According to r²SCAN+rVV10, a Cl atom (bonded to Si, and to Ru of the surface; one of 2 alike) of intact adsorbed SiMe2Cl2 on bare RuAl(110) (coverage 1.00 per nm²) (remark: at best metastable, as a reacted form is lower) has a length of the Cl–Si bond of 2.08 Å, a Cl–Ru bond length to the surface of 2.61 Å and a vertical distance above the highest heavy atom of the adsorbate-free surface of 2.7 Å. At the DFT (r2SCAN) level, the Cl_i-Bi_Si associate in Si (charge 0, C1 but nearly Cs symmetry) (remark: may depend on the cell's size and k-points) shows a chlorine–silicon bond distance in the defect center of 2.089 Å and a net spin magnetic moment of 0 μ_B. According to r²SCAN+rVV10, a Cl atom (in ClSi; bonded to Si) of the adsorbed product of the step SiH2Cl2 → SiH2Cl* + Cl* on W(110) (clean surface) (coverage 0.88 per nm²) (remark: the product may have lower forms) has a length of the Cl–Si bond of 2.05 Å and a vertical distance above the highest heavy atom of the adsorbate-free surface of 3.9 Å. According to r²SCAN+rVV10, a Cl atom (bonded to Si, and to Mg of the surface) of intact adsorbed SiMe3Cl on clean MgO(100) slab (coverage 0.71 per nm²) (remark: at best metastable, as a reacted form is lower) has a length of the Cl–Si bond of 2.10 Å, a Cl–Mg bond length to the surface of 2.82 Å and a vertical distance above the highest heavy atom of the adsorbate-free surface of 2.8 Å. At the r²SCAN+rVV10 level, a Cl atom (in Cl2HSi; bonded to Si, and to Ti of the surface; one of 2 alike) of reacted SiHCl3 (split into Cl2HSi (on Ti) and Cl (on Ti)) on bare TiN(100) (coverage 0.86 per nm²) (remark: other products may be lower) shows a length of the Cl–Si bond of 2.22 Å, a Cl–Ti bond length to the surface of 2.68 Å and a vertical distance above the highest heavy atom of the adsorbate-free surface of 2.6 Å. According to r²SCAN+rVV10, a Cl atom (in Cl2Si; bonded to Si) of reacted SiHCl3 (split into Cl2Si (on Ir), H (on Ir) and Cl (on Ir)) on Ir(111) (clean surface) (coverage 0.98 per nm²) (remark: other products may be lower) has a length of the Cl–Si bond of 2.04 Å and a vertical distance above the highest heavy atom of the adsorbate-free surface of 3.6 Å. At the r²SCAN+rVV10 level, a Cl atom (in C3H7Cl2Si; bonded to Si, and to Cu of the surface) of reacted Si(nPr)Cl3 (split into C3H7Cl2Si (on Cu) and Cl (on Cu)) on Cu(111) (clean surface) (coverage 1.14 per nm²) (remark: other products may be lower) shows a length of the Cl–Si bond of 2.14 Å, a Cl–Cu bond length to the surface of 2.66 Å and a vertical distance above the highest heavy atom of the adsorbate-free surface of 2.7 Å. At the r²SCAN+rVV10 level, a Cl atom (bonded to Si, and to In of the surface) of intact adsorbed Si2Cl6 on OH-terminated amorphous InGaZnO4 (6.9 OH nm⁻²) (coverage 0.86 per nm²) (remark: one small patch, and a learned potential made the glass; the surface is metastable, as it has a lower form; at best metastable, as a reacted form is lower; a bond of the surface opens) shows a length of the Cl–Si bond of 2.22 Å, a Cl–In bond length to the surface of 2.79 Å and a vertical distance above the highest heavy atom of the adsorbate-free surface of 1.1 Å. At the r²SCAN+rVV10 level, a Cl atom (bonded to Si, and to Al of the surface) of intact adsorbed SiMe3Cl on bare AlN(10-10) (coverage 1.08 per nm²) (remark: at best metastable, as a reacted form is lower) shows a length of the Cl–Si bond of 2.17 Å, a Cl–Al bond length to the surface of 2.43 Å and a vertical distance above the highest heavy atom of the adsorbate-free surface of 2.2 Å. At the r²SCAN+rVV10 level, a Cl atom (in Cl2HSi; bonded to Si; one of 2 alike) of the adsorbed product of the step N-H* + SiHCl3 → N-SiHCl2* + HCl on β-Si3N4(0001) termination carrying 6.0 NH2 + 6.0 NH per nm² (coverage 0.67 per nm²) (remark: the product may have lower forms) shows a length of the Cl–Si bond of 2.07 Å and a vertical distance above the highest heavy atom of the adsorbate-free surface of 2.3 Å. According to r²SCAN+rVV10, a Cl atom (in ClSi; bonded to Si) of reacted SiH3Cl (split into ClSi (on Ru) and 3 × H (on Ru)) on Ru(0001) (clean surface) (coverage 0.99 per nm²) (remark: other products may be lower) has a length of the Cl–Si bond of 2.04 Å and a vertical distance above the highest heavy atom of the adsorbate-free surface of 3.8 Å.